DFT results

Sc5Co4In (space group P4/mmm) by BLYP+SOC (remark: doubtful) → density of states N(E) averaged over approximately E_F ± 0.2 eV 0.481 states/eV per atom
Rh5Cu2 (space group Immm) by r2SCAN+D3(BJ)-ATM (remark: doubtful: the average over energy may be far from the value at the Fermi level itself, and can even change the other way) → density of states N(E) averaged over approximately E_F ± 0.2 eV 1.256 states/eV per atom
FeNi2Co2Pt4 (space group Cm) by PBEsol → density of states N(E) averaged over approximately E_F ± 0.2 eV 1.010 states/eV per atom, spin polarization near E_F -52.19 %, maximum local spin moment 2.897 Bohr magnetons
Ag4In3Sb (space group Cmmm) by r²SCAN (remark: doubtful) → density of states N(E) averaged over approximately E_F ± 0.2 eV 0.392 states/eV per atom
Ru2RhNiAl4 (space group P4mm) by r²SCAN → density of states N(E) averaged over approximately E_F ± 0.2 eV 0.424 states/eV per atom, G_H 116.8 GPa, E_VRH 294.6 GPa, elastic tensor component C11 335.9 GPa, elastic tensor component C12 138.7 GPa, elastic tensor component C13 134.1 GPa
A15 V3Ir (space group Pm-3n) by PBEsol (remark: doubtful) → density of states N(E) averaged over approximately E_F ± 0.2 eV 0.721 states/eV per atom
Ti5C3P2 (space group R-3m) by HSE06 → density of states N(E) averaged over approximately E_F ± 0.2 eV 0.353 states/eV per atom
Ni2Se3 (space group R-3) by MS-PBEl → density of states N(E) averaged over approximately E_F ± 0.2 eV 0.546 states/eV per atom
Hf4CoGa3 (space group Pmm2) by PBEsol → density of states N(E) averaged over approximately E_F ± 0.2 eV 0.645 states/eV per atom
Sc3CoPt2 (space group P4/mmm) by LDA → density of states N(E) averaged over approximately E_F ± 0.2 eV 0.647 states/eV per atom, spin polarization near E_F -4.16 %, maximum local spin moment 0.216 Bohr magnetons
AgAu3Pb (space group C2/c) by LDA (remark: doubtful) → density of states N(E) averaged over approximately E_F ± 0.2 eV 0.315 states/eV per atom
LaIr2GaSi (space group I4mm) by r²SCAN → density of states N(E) averaged over approximately E_F ± 0.2 eV 0.410 states/eV per atom